{"formula": "amorphous In-Ga-Zn oxide (In:Ga:Zn = 1:4:1)", "case": "O atom (neighbours Ga at 1.82 Å (which has 4 O), Ga at 1.87 Å (4 O), Ga at 2.19 Å (5 O); 2.62 Å from the defect) at an O vacancy (charge +2; the missing O was bonded to 2 Ga and 1 Zn; nearest metals Ga at 1.6 Å, Ga at 2.4 Å, Zn at 2.7 Å, Ga at 3.0 Å and Ga at 3.5 Å)", "xc": "r2SCAN with half a core hole", "remark": "such values missed their lab check; a learned potential made the glass; includes a lasting rearrangement of the glass", "shift of the onset of the O K-edge absorption (relative to the same atom without the defect) [eV]": 0.25, "shift of the centroid of the O K-edge absorption (relative to the same atom without the defect) [eV]": 0.16}
{"formula": "bare monoclinic HfO2(001)", "case": "surface Hf atom (bonded to 4 O, and to O of the adsorbate; 0.8 Å below the adsorbate-free surface's top heavy atom) beside reacted iPrOH (split into C3H7O (on Hf) and H (on O)), coverage 0.95 per nm²", "xc": "r2SCAN ΔSCF on r2SCAN+rVV10 geometries", "remark": "its lab check passed, but had no case like this; the surface is metastable, as it has a lower form; other products may be lower; less sure for a transition metal in a compound", "core-level Hf 4f7/2 binding-energy shift (relative to the substrate's own line) [eV]": -0.36, "initial-state part of the Hf 4f7/2 shift (relative to the substrate's own line) [eV]": -0.60, "final-state (screening) part of the Hf 4f7/2 shift (relative to the substrate's own line) [eV]": 0.24}
{"formula": "a-InGaO (In:Ga = 1:5)", "case": "O atom (bonded to 1 In and 2 Ga; 2.60 Å from the defect) at an O vacancy (charge +2; the missing O was bonded to 2 In and 2 Ga; nearest metals Ga at 1.7 Å, Ga at 2.2 Å, In at 2.5 Å, In at 2.9 Å and Ga at 3.1 Å)", "xc": "r2SCAN", "remark": "not checked against measurements; a learned potential made the glass; includes a lasting rearrangement of the glass; without the cell's charged background, about 0.2 eV higher per unit of positive charge; with the core hole its sign may differ", "initial-state O 1s binding-energy shift (relative to its element's mean in the defect-free film) [eV]": 0.34, "initial-state O 1s binding-energy shift (relative to the same atom without the defect) [eV]": 0.19}
{"formula": "bare (10-10) face of AlN", "case": "surface Al atom (bonded to 3 N, and to As of the adsorbate; 0.1 Å below the adsorbate-free surface's top heavy atom) beside intact adsorbed AsH3, θ = 1.08 nm⁻²", "xc": "r2SCAN ΔSCF on r2SCAN+rVV10 geometries", "remark": "its lab check passed, but had no case like this; at best metastable, as a reacted form is lower", "core-level Al 2p3/2 binding-energy shift (relative to the substrate's own line) [eV]": 0.44, "initial-state part of the Al 2p3/2 shift (relative to the substrate's own line) [eV]": 0.40, "final-state (screening) part of the Al 2p3/2 shift (relative to the substrate's own line) [eV]": 0.04}
{"formula": "amorphous indium gallium zinc oxide with an atomic ratio of In:Ga:Zn = 5:1:3", "case": "O atom (bonded to 1 Ga and 2 Zn; to 1 Ga and 3 Zn without the defect; 3.13 Å from the defect) at interstitial H (charge -1; as H on metal; nearest metals In at 1.8 Å, In at 1.9 Å, Zn at 2.8 Å, Ga at 2.9 Å and Zn at 3.2 Å)", "xc": "r2SCAN", "remark": "such values missed their lab check; a learned potential made the glass; usually not the lowest form at this charge", "quadrupole coupling C_Q of ¹⁷O [MHz]": 4.15, "field-gradient asymmetry η": 0.66}
{"formula": "initially adsorbate-free hexagonal La₂O₃(0001) bearing 7.5 adsorbed HF per nm²", "case": "in-plane supercell area: 1.20 nm2", "xc": "HSE06//r2SCAN+rVV10", "remark": "a rebuilt layer, which a real surface needn't reach", "highest occupied level of the slab's upper half (relative to vacuum) [eV]": -4.30, "lowest unoccupied level of the slab's upper half (relative to vacuum) [eV]": -0.72}
{"formula": "a free-standing (-111) film of 2 cation layers cut from monoclinic (P21/c) Hf0.5Zr0.5O2", "case": "Hf and Zr in alternate planes, with 4 × (O replaced by 2 F) on each face per 44 Å² cell", "xc": "r2SCAN+rVV10", "remark": "not checked against measurements; it may have no barrier to the lower form; only metastable", "energy above the lowest structure found for this film [meV per cation]": 86}
{"formula": "the reaction Zn(C2H5)2* → Zn(C2H5)* + C2H5* on Ir(111) precovered with 2.5 Me-amd per nm²", "case": "1.61 nm² cell, Me-amd: N,N'-dimethylacetamidinate", "xc": "r2SCAN+rVV10//rev-vdW-DF2", "remark": "the same calculation in rev-vdW-DF2 missed its lab check on clean surfaces' barriers; the saddle is mainly another motion than the bond's breaking", "energy of the transition state relative to the gas-phase reactant [eV]": -1.51}
{"formula": "Ge(100)-p(2×2) (clean, buckled dimers)", "case": "intact adsorbed AlMe2Cl, θ = 0.78 nm⁻²", "xc": "r2SCAN on r2SCAN+rVV10 geometries", "remark": "at best metastable, as a reacted form is lower", "shift of the vacuum level by the adsorbate (relative to the adsorbate-free surface) [eV]": 0.10}
{"formula": "reaction Si2H6* → 2 SiH3* on Si-terminated PtSi(011) (axes b < a < c) precovered with 3.8 CH3 per nm²", "case": "periodic surface cell of 1.58 square nanometres", "xc": "harmonic transition-state theory on RPBE//rev-vdW-DF2", "log10 of the backward rate constant in s⁻¹ (300 °C, per site at unit coverages)": -6.3, "log10 of the reaction probability per collision from the gas (300 °C, if the layer doesn't block it)": -13.4}
{"formula": "gaseous MnH(CO)5", "case": "name: pentacarbonylhydridomanganese", "xc": "G0W0@ωB97X-D3(BJ)//ωB97X-D3(BJ)", "remark": "not checked against measurements", "binding energy of occupied level 7 (counted from the highest, with levels of like energy grouped) [eV]": 16.0, "binding energy of occupied level 8 (counted from the highest, with levels of like energy grouped) [eV]": 16.5, "binding energy of occupied level 9 (counted from the highest, with levels of like energy grouped) [eV]": 17.3, "binding energy of occupied level 10 (counted from the highest, with levels of like energy grouped) [eV]": 19.1, "binding energy of occupied level 11 (counted from the highest, with levels of like energy grouped) [eV]": 20.0, "binding energy of occupied level 12 (counted from the highest, with levels of like energy grouped) [eV]": 35.1}
{"formula": "Ni_3/F-TiN(111) (full F layer on the next N sites)", "xc": "r2SCAN+rVV10", "remark": "an idealized termination; this method missed its lab check; reactions weren't searched for, so a lower one may exist", "energy of a form that breaks surface bonds, relative to the lowest intact form [eV]": -2.80}
{"formula": "beta-trisilicon tetranitride", "sg": "P6₃/m, hexagonal", "case": "substitutional technetium impurity at the silicon site (Tc_Si), charge -2, spin 1/2, about C1 symmetry, nucleus: N with 2 Si at 1.64 to 1.65 Å and 1 Tc at 1.96 Å, 1.96 Å from the atom with the most spin", "xc": "HSE06", "isotropic ¹⁴N hyperfine coupling a [MHz]": 4.71, "axial ¹⁴N hyperfine coupling b (A∥ = a + 2b) [MHz]": 2.64, "quadrupole coupling eQVzz/h of ¹⁴N [MHz]": 0.89, "field-gradient asymmetry η": 0.64, "net spin on the atom (in its Voronoi cell) [electrons]": 0.051, "net s spin on the atom (in its PAW sphere) [electrons]": 0.002}
{"formula": "GaAs", "sg": "F-43m", "case": "interstitial O at the As core of the perfect 60° dislocation, Burgers vector 1/2⟨110⟩, line along ⟨110⟩, glide plane (111), core structure: glide set, with a 5/7 ring and a single period, one defect per 16.0 Å of line", "xc": "HSE06 on r2SCAN geometries", "remark": "not checked against measurements", "most stable charge state (at the core, Fermi level at mid-gap) [e]": 0.00, "most stable charge state (in the bulk, Fermi level at mid-gap) [e]": 0.00, "transition level above the bulk valence band (+2/0, at the core) [eV]": 0.67, "transition level above the bulk valence band (0/-2, in the bulk) [eV]": 1.26}
{"formula": "hafnium orthosilicate", "sg": "I4₁/amd, tetragonal", "case": "substitutional iron impurity at the hafnium site (Fe_Hf), net spin moment: 7 μB for charge +1, 6 μB for charge 0, metastable defect configuration for charge +1", "xc": "HSE06 + one-dimensional multiphonon theory", "remark": "the spin is unsure; from an extrapolated curve; such values missed their lab check badly, and real capture can be far faster", "direct multiphonon capture cross-section at 300 K (hole capture at charge 0) [cm²]": 6.8e-16, "direct multiphonon capture cross-section at 150 K (hole capture at charge 0) [cm²]": 9.3e-17, "direct multiphonon capture cross-section at 450 K (hole capture at charge 0) [cm²]": 1.8e-15, "direct multiphonon capture coefficient at 300 K (hole capture at charge 0) [cm³/s]": 4.2e-09, "activation energy of the capture cross-section near 300 K (hole capture at charge 0) [eV]": 0.07}
{"formula": "the reaction NH3* + O* → NH2* + OH* on Ru(10-15) precovered with 8.9 O per nm²", "case": "1.35 nm² cell", "xc": "RPBE//rev-vdW-DF2", "remark": "not checked against measurements; the layer rearranges into a higher form than its reference, and a lower one may exist; the search may have missed a lower arrangement of the layer", "reaction energy (each species adsorbed separately) [eV]": -0.36}
{"formula": "gallium(III) nitride", "case": "substitutional silver impurity at the gallium site (Ag_Ga), charge +1, spin 3/2, about C3v symmetry, nucleus: Ga with 4 N at 1.94 to 1.95 Å, 5.52 Å from the atom with the most spin, mean of 3 alike", "xc": "r2SCAN on HSE06 geometries", "quadrupole coupling eQVzz/h of ⁶⁹Ga [MHz]": 1.95, "net spin on the atom (in its Voronoi cell) [electrons]": -0.001}
{"formula": "amorphous In-Ga-Zn oxide (In:Ga:Zn = 4:2:3)", "case": "O atom (bonded to 2 In and 2 Zn; 3.22 Å from the defect) at interstitial H (charge +1; as a hydroxyl; nearest metals In at 2.6 Å, In at 2.7 Å, In at 2.8 Å, In at 2.9 Å and Ga at 3.1 Å)", "xc": "r2SCAN", "remark": "not checked against measurements; a learned potential made the glass; without the cell's charged background, about 0.2 eV higher per unit of positive charge; with the core hole its sign may differ", "initial-state O 1s binding-energy shift (relative to its element's mean in the defect-free film) [eV]": 0.24, "initial-state O 1s binding-energy shift (relative to the same atom without the defect) [eV]": 0.09}
{"formula": "table salt", "sg": "Fm-3m, cubic", "case": "shear plane (111), shear direction [11-2], remaining stresses zero", "xc": "r2SCAN", "strain energy (at 1.4% shear strain) [meV/atom]": 0.3, "strain energy (at 3.5% shear strain) [meV/atom]": 1.7, "strain energy (at 7% shear strain) [meV/atom]": 6.6, "strain energy (at 10.5% shear strain) [meV/atom]": 14.9, "strain energy (at 14% shear strain) [meV/atom]": 26.2, "strain energy (at 17.5% shear strain) [meV/atom]": 40.3}
{"formula": "α-cristobalite SiO₂(101) with a single-silanol density of 4.9 nm⁻²", "case": "band of the symmetric C-H stretch of CH3 bonded to Si (3 modes per cell) at the reacting site before the step O-SiMe3* + ZnEt2 → O-ZnEt* + SiMe3Et (earlier: SiMe3(NMe2) binds at O-H and loses NMe2 as HNMe2), slab model with a cell area of 1.6 nm²", "xc": "PBEsol", "remark": "not checked against measurements; rough, from few k-points", "infrared intensity (per cell, summed over both in-plane directions) [km/mol]": 6.9}
{"formula": "polar orthorhombic Hf₀.₅Zr₀.₅O₂ (space group 29) with cation-site Sc at 12.5% and compensating O vacancies on 3.12% of the O sublattice", "case": "film constrained in plane to the (001) net of the polar phase, biaxially strained by +2%, own lowest-energy orientation, alloy modeled by one Hf₁₄Zr₁₄Sc₄O₆₂ SQS", "xc": "r2SCAN+rVV10", "remark": "not checked against measurements", "energy relative to the polar Pca21 film [meV per formula unit]": -14.7}
{"formula": "wurtzite ZnO(10-10) fluorinated to 11.9 F/nm²", "case": "O atom (bonded to Ru, and to Zn of the surface) of intact adsorbed RuO4, θ = 0.75 nm⁻²", "xc": "r2SCAN ΔSCF on r2SCAN+rVV10 geometries", "remark": "its lab check passed, but had no case like this; the surface is metastable, as it has a lower form", "initial-state part of the O 1s shift (relative to the substrate's own line) [eV]": 1.77}
{"formula": "otherwise uncovered GaP(110)", "case": "reaction H* + H* → H2(g) (recombinative desorption) at two top atoms that face each other across a trough (Ga-H and P-H), computational cell spanning 1.25 nm^2", "xc": "HSE06-D3(BJ)//r2SCAN+rVV10", "remark": "its k-points omit Γ, so the gap may be too wide", "calculated gap of the thin slab with its surface states (before the step) [eV]": 2.26, "highest occupied level of the slab (before the step, relative to vacuum) [eV]": -5.91, "lowest unoccupied level of the slab (before the step, relative to vacuum) [eV]": -3.64, "calculated gap of the thin slab with its surface states (at the transition state) [eV]": 2.27, "calculated gap of the thin slab with its surface states (after the step, with any gaseous product gone) [eV]": 2.34, "highest occupied level of the slab (after the step, with any gaseous product gone, relative to vacuum) [eV]": -6.04}
{"formula": "hydroxylated anatase TiO2(001), with 4.7 terminal OH per nm²", "case": "Ti atom (in C2H7O3Ti; bonded to 3 O, and to 2 O of the surface) of the adsorbed product of the step O-Ti(OMe)3* + H2O → O-Ti(OH)(OMe)2* + MeOH (earlier: Ti(OMe)4 monomer binds at O-H and loses OMe as MeOH), coverage 0.78 per nm²", "xc": "PBEsol ΔSCF on r2SCAN+rVV10 geometries", "remark": "not checked against measurements; the real surface's full reconstruction is left out; the product may have lower forms; less sure for a transition metal in a compound", "core-level Ti 2p3/2 binding-energy shift (relative to Ti bonded to 4 O in gaseous Ti(OMe)4) [eV]": 0.37}
{"formula": "the reaction (CH3)2NNH2* → CH3N(CH2)NH2* + H* on Co(0001)", "xc": "RPBE//rev-vdW-DF2", "remark": "not checked against measurements", "reaction energy (each species adsorbed separately) [eV]": 0.13}
{"formula": "Si(100)-(2×1), with one Br on each dimer atom", "case": "etch step (*Si)2(*SiBr)SiBr + F(g) → (*Si)2SiBrF + *SiBr• (F• breaking the Si-Si dimer bond), 1.18 nm² cell", "xc": "rev-vdW-DF2//r2SCAN+rVV10", "remark": "r2SCAN+rVV10 missed its lab check on barriers; a barrierless path may exist; a lower path may exist; its electronic state is in doubt; other bonds change too; semilocal DFT tends to lower or remove radicals' barriers; the etchant has already bound at the start; the path was followed in a higher electronic state; the saddle may be that of another motion", "activation barrier (from the start of the path) [eV]": 0.31, "transition-state energy (relative to the separated reactants) [eV]": -3.03}
{"formula": "cubic boron nitride", "case": "substitutional chromium impurity at the boron site (Cr_B), charge 0, spin 3/2, about C2v symmetry, nucleus: B with 4 N at 1.53 to 1.58 Å, 2.6 Å from the atom with the most spin, mean of 2 alike", "xc": "r2SCAN on HSE06 geometries", "remark": "in a test radical the isotropic part was over 25% off the all-electron value", "isotropic ¹¹B hyperfine coupling a [MHz]": 6.13, "axial ¹¹B hyperfine coupling b (A∥ = a + 2b) [MHz]": 1.30}
{"formula": "4H-carborundum", "case": "substitutional vanadium impurity at the silicon site complexed with the silicon vacancy, hk configuration on Si sites, total magnetic moment 1 μ_B for q = 0 and 2 μ_B for q = -1", "xc": "HSE06 + one-dimensional multiphonon theory", "remark": "the same atoms are lower as another defect; the spin is unsure; may be a broken-symmetry spin state; other routes probably dominate; such values missed their lab check badly, and real capture can be far faster", "direct multiphonon capture cross-section at 300 K (hole capture at charge -1) [cm²]": 3.9e-21, "direct multiphonon capture cross-section at 150 K (hole capture at charge -1) [cm²]": 3.9e-21, "direct multiphonon capture cross-section at 450 K (hole capture at charge -1) [cm²]": 7.8e-21, "direct multiphonon capture coefficient at 300 K (hole capture at charge -1) [cm³/s]": 3.6e-14, "activation energy of the capture cross-section near 300 K (hole capture at charge -1) [eV]": 0.02}
{"formula": "non-crystalline GeSe", "case": "reaction Ge-Ge + H2 → Ge-H + H-Ge of one molecule with one Ge-Ge bond, site-averaged over 3 representative bonds", "xc": "rev-vdW-DF2 on r2SCAN+rVV10 geometries", "remark": "barely checked against measurements; a learned potential made the glass; probably about 0.2 eV too low, to judge by coupled cluster on molecules; many such bonds gave no path; a higher saddle may lie on the way; at some sites it includes a lasting rearrangement of the glass", "transition-state energy (relative to the free gas and the empty glass) [eV]": 1.20}
{"formula": "N_O near the Al₂O₃/Al₀.₂₅Ga₀.₇₅N(0001) interface", "case": "4.7 Å deep in a-Al₂O₃ on Ga-face Al₀.₂₅Ga₀.₇₅N (0001), interface 1, 3 Al neighbours", "xc": "HSE06", "remark": "one site in one model; this method missed its lab check", "isotropic N-14 hyperfine coupling of the atom with the most spin (charge state 0) [MHz]": 22.1}
{"formula": "low-density a-InGaZnO₄ model with ρ = 5.24 g·cm⁻³", "case": "H atom (neighbours Zn at 1.68 Å (which has 3 O), Ga at 1.69 Å (4 O); nearest O at 2.33 and 2.41 Å) at an O vacancy with one H 2.5 Å away (charge 0; as H on metal; the missing O was bonded to 1 In, 1 Ga and 1 Zn; the metals nearest to the vacant site are In at 2.0 Å, Zn at 2.2 Å, In at 2.6 Å, Ga at 3.1 Å and Zn at 3.1 Å)", "xc": "r2SCAN", "remark": "not checked against measurements; a learned potential made the glass; this form is never the stable one in HSE06", "isotropic ¹H hyperfine coupling [MHz]": 39.8, "principal ¹H hyperfine value (smallest in size) [MHz]": 37.8, "principal ¹H hyperfine value (middle in size) [MHz]": 38.3, "principal ¹H hyperfine value (largest in size) [MHz]": 43.3}
{"formula": "a-InZnO (In:Zn = 1:2)", "case": "H atom (neighbours Zn at 1.62 Å (which has 4 O), In at 1.82 Å (4 O); nearest O at 2.58 and 2.59 Å) at an O vacancy holding two H (charge 0; as two H on metals; the missing O was bonded to 1 In and 3 Zn; nearest metals Zn at 1.8 Å, In at 1.8 Å, Zn at 2.2 Å, Zn at 2.7 Å and In at 3.2 Å)", "xc": "LAK on r2SCAN geometries", "remark": "such values missed their lab check, which had only other elements; a learned potential made the glass", "quadrupole coupling C_Q of ²H [MHz]": 0.098, "field-gradient asymmetry η": 0.09}